First-principles data

MACE-MPA-0 (machine-learned potential) gives a neutral Ta-site vacancy in cubic potassium tantalum oxide (35 atoms per supercell, pure elements as reference) a formation energy of 16.91 eV.

PBEsol predicts that a neutral Ge-site vacancy in scheelite-type hafnium germanate (24 atoms per supercell, pure elements as reference) (remark: doubtful: it includes the strain energy of another functional's geometry) has a formation energy of 10.68 eV.

r2SCAN+rVV10 gives a neutral Se-site vacancy (next to 1 Mo and 2 Ti) in Mo3TiS4Se4 in Pmm2, No. 25 (24 atoms per supercell, pure elements as reference) a formation energy of 1.79 eV.

PBE predicts that a neutral La-site vacancy in L21 InCu2La (32 atoms per supercell, pure elements as reference) (remark: doubtful: it includes the strain energy of another functional's geometry) has a formation energy of 0.88 eV.

MACE-MPA-0 (machine-learned potential) predicts that a neutral Ti-site vacancy in Al2Ru4NbTi in R-3m, No. 166 (32 atoms per supercell, pure elements as reference) has a formation energy of 4.91 eV.

AM05 gives a neutral Si vacancy (site 5 of 5) in SnSi5C6 in P3m1 (36-atom cell, from the pure elements) (remark: doubtful: it includes the strain energy of another functional's geometry) a formation energy of 7.67 eV.

PBEsol gives a neutral N vacancy (site 2 of 2) in beta-Ge3N4 in P63/m (28-atom cell, N-rich) (remark: doubtful) a formation energy of 2.79 eV.

optB88-vdW predicts that neutral W on the Nb site in WNbS4 in P-6m2, No. 187 (24 atoms per supercell, pure elements as reference) (remark: doubtful: it includes the strain energy of another functional's geometry) has a formation energy of 0.40 eV.